DFT results

Crystal, Space group, System, Method, Electron affinity (EA) [eV]
BaAl4S7 (110) surface, "Pmn21, No. 31", "outermost layer Al, subsurface S, from the bulk band edges", HSE06, 3.15
Ag2SiS3 (100) surface, "Cmc21, No. 36", "outermost layer AgS, subsurface SiS, from the bulk band edges", HSE06, 3.89
CaMgB14 (010) surface, "Imma, No. 74", "outermost layer CaMg, subsurface B, from the bulk band edges", r2SCAN, 2.44
BiCuPdS3 (010) surface, "P212121, No. 19", "outermost layer BiCuPdS3, subsurface BiCuPdS3, pattern: 2 of 2 that end so, from the bulk band edges", HSE06, 4.46
half-Heusler ScNiSb (100) surface, -, "outermost layer ScSb, subsurface Ni, from the bulk band edges", HSE06, 3.32
K4CdCl6 (11-20) surface, "R-3c, No. 167", "outermost layer 2 K, subsurface 2 Cl, from the bulk band edges", HSE06, 1.31
Sr2Pt3O8 (0001) surface, "R-3m, No. 166", "outermost layer Sr, subsurface 3 O, from the bulk band edges", HSE06, 0.55
BaAl2O4, P212121, "(101) surface, ending in Ba4O4 over O, from the bulk band edges", r2SCAN, 0.39
GaRhO3 (10-14) surface, "R-3, No. 148", "outermost layer O, subsurface 2 O, from the bulk band edges", r2SCAN, 4.66
Ca3WO6 (11-20) surface, "R-3, No. 148", "outermost layer half a layer of O, subsurface Ca, CaO2, 2 O, 2 W, 2 O, CaO2, Ca, 2 O and 2 Ca, from the bulk band edges", r2SCAN, 2.10
SrMg2Sb2, P-3m1, "(10-12) surface, ending in Sb over Mg, from the bulk band edges", HSE06, 3.13
ZrSnF6, P2/c, "(001) surface, ending in F over F and F, from the bulk band edges", HSE06, 3.39
BaIr2Si9 (010) surface, "C2/c, No. 15", "outermost layer half a layer of Si, subsurface Ba, from the bulk band edges", r2SCAN, 4.26
double perovskite Ba2NiMoO6 (100) surface, "Fm-3m, No. 225", "outermost layer O, subsurface 2 Ba, from the bulk band edges", HSE06, 1.16
spinel CdSc2Se4 (110) surface, -, "outermost layer half a layer of Sc, subsurface Se, from the bulk band edges", HSE06, 4.13
La4Cu6MnS10 (1-13) surface, "P-1, No. 2", "outermost layer half a layer of S, subsurface half a layer of S and La, from the bulk band edges", r2SCAN, 3.34
Ba4TiRu3O12 (01-12) surface, "R-3m, No. 166", "outermost layer BaO2, subsurface O, from the bulk band edges", r2SCAN, 3.56
Ca4P2O (101) surface, "I4/mmm, No. 139", "outermost layer half a layer of CaO, subsurface Ca, from the bulk band edges", HSE06, 0.95
CaBe2As2, P-3m1, "(10-11) surface, ending in Be over As, from the bulk band edges", HSE06, 2.62
HgCd7Te8, F-43m, "(100) surface, ending in half a plane of Cd over 4 Te, from the bulk band edges", HSE06, 4.17
CuMg2O3 (20-1) surface, "C2/m, No. 12", "outermost layer O, subsurface Mg, from the bulk band edges", HSE06, 1.90
B2S3 (100) surface, "P21/c, No. 14", "outermost layer B, subsurface 2 S and B, from the bulk band edges", r2SCAN+rVV10, 4.32
Ag2CdGeS4 (103) surface, "I-42m, No. 121", "outermost layer S, subsurface Ge, from the bulk band edges", HSE06, 4.65
RbMnCl3 (210) surface, "Pm-3m, No. 221", "outermost layer half a layer of RbCl, subsurface MnCl2, from the bulk band edges", r2SCAN+U, 2.48